Computed values

| crystal | system | method | C-H distance (breaking bond) [Å] | C-H Mayer bond order (breaking bond) | C-H distance (forming bond) [Å] | C-H Mayer bond order (forming bond) |
|---|---|---|---|---|---|---|
| transition state for the gas-phase abstraction reaction Ga(CH3)3 + CF3 → Ga(CH2)(CH3)2 + CHF3 | doublet reaction channel | ωB97X-D3(BJ) | 1.29 | 0.62 | 1.42 | 0.41 |